Computed values

According to PBEsol ΔSCF on r²SCAN+rVV10 geometries, a surface Ti atom (bonded to 5 N, and to P of the adsorbate; 0.1 Å below the adsorbate-free surface's top heavy atom) beside reacted PCl3 (split into Cl2P (on Ti) and Cl (on Ti)) on clean TiN(100) surface (adsorption density 0.86 nm⁻²) (remark: its lab check passed, but had no case like this; other products may be lower) has a Ti 2p3/2 chemical shift referenced to the substrate's own Ti 2p3/2 line of -0.03 eV.
According to r²SCAN ΔSCF on r²SCAN+rVV10 geometries, a surface Ti atom (bonded to 5 O, and to S of the adsorbate; 2.6 Å below the adsorbate-free surface's top heavy atom) beside intact adsorbed EtSH on chlorinated rutile TiO2(110), with 2.6 terminal Cl and 2.6 bridging Cl per nm² (adsorption density 0.87 nm⁻²) (remark: its lab check passed, but had no case like this; the substrate's Ti line converged slowly; less sure, as electrons probably drifted into a level that the hole pulls down; less sure for a transition metal in a compound) has a Ti 2p3/2 chemical shift referenced to the substrate's own Ti 2p3/2 line of -0.12 eV and a Ti 2p3/2 final-state shift vs. the substrate line of -0.02 eV.